With DD-RSH-CAM, we obtain for a selenium antisite on the arsenic site (SeAs) in As2Se3 in No. 12 (site 4i at 0.12 0 0.43) a transition level above valence band (+1/0) of 0.38 eV, a transition level below conduction band (+1/0) of 0.53 eV, a transition level above valence band (0/-1) of 0.65 eV and a transition level below conduction band (0/-1) of 0.26 eV. Calculations on lead replacing bismuth (PbBi) in BaBiBS4 in No. 12 with r2SCAN with HSE06 band edges yield a transition level above valence band (+1/-1) of 0.90 eV and a transition level below conduction band (+1/-1) of 1.89 eV. Calculations on sulfur replacing chlorine (SCl) in orthorhombic CsAgCl2 (site 4c at 0 0.72 0.25) with r2SCAN+rVV10 with HSE06 band edges (remark: further charges may be stable) yield a transition level above valence band (0/-1) of 1.58 eV and a transition level below conduction band (0/-1) of 2.21 eV. With r2SCAN+rVV10 with HSE06 band edges, we obtain for a missing indium atom (VIn) in HgInAsSe in No. 160 a transition level above valence band (+1/0) of 0.20 eV and a transition level below conduction band (+1/0) of 0.00 eV.